First-principles data

With RPBE, we obtain for a (001) slab of Mn2Pd3 (I4/mmm, #139) (remark: on (001), next to Pd) an Ea(O2(g) dissociative adsorption, RPBE) of 0.49 eV, an activation barrier Ea for O2(ads) dissociation calculated with the RPBE functional of 0.616 eV, a RPBE energy of the O2 dissociation transition state relative to the gas-phase molecule and clean surface of 0.49 eV and a dissociative chemisorption energy of O2 with fragments on neighbouring sites at the RPBE level of 0.15 eV.
Calculations on a (112) slab of Ag6ZnGa (P4/mmm, #123) with RPBE (remark: on (112), next to Ag and Zn) yield an Ea(O2(g) dissociative adsorption, RPBE) of 0.05 eV.
With the study of a molecule's splitting in DFT (RPBE, on a path from the gas that only a learned potential relaxed), we obtain for the (110) surface of half-Heusler MgCuBi (F-43m) (remark: on (110)) an Ea(O2(g) dissociative adsorption, RPBE) of 0.00 eV.
With RPBE, we obtain for a (410) slab of Pt2Ge3 (Pnma, #62) (remark: on (410)) an Ea(O2(g) dissociative adsorption, RPBE) of 0.00 eV.
Calculations on a (131) slab of MnPd2 (Cmmm, #65) with RPBE (remark: on (131), nearest to Mn) yield an Ea(O2(g) dissociative adsorption, RPBE) of 0.06 eV.